- aqueous conversion of [In(C2H3N3)(H2O)5]³⁺ (octahedral, singlet, ligand bound by 1 ring N, protonated at ring N) to [In(C2H3N3)(H2O)6]³⁺ (pentagonal bipyramidal, singlet, ligand bound by 1 ring N, protonated at ring N), balanced by liquid water; ligand, in any protonation state: 1,2,3-triazole: LC-ωPBE-D3(BJ)/SMD//B3LYP-D4 with no outer waters (remark: not checked against measurements) standard Gibbs energy change at 25 °C 25.7 kJ/mol
- the aqueous conversion of [SbF2(OH)3]²⁻ (roughly square pyramidal, singlet) to [SbOF2(OH)]²⁻ (seesaw, singlet), balanced by liquid water: ωB97M-V/SMD//B3LYP-D4 with no outer waters (remark: not checked against measurements) standard Gibbs energy change at 25 °C 17.7 kJ/mol